When amorphous Al0.34Ba0.3La0.28Si0.08O1.39 is calculated with r2SCAN+rVV10 (remark: a learned potential made the glass), the material density is 4.867 g cm⁻³, the E-modulus is 64.5 GPa, the average cation coordination number is 5.65, the mean bond length is 2.378 Å and the energy of formation is -3.36 eV atom⁻¹.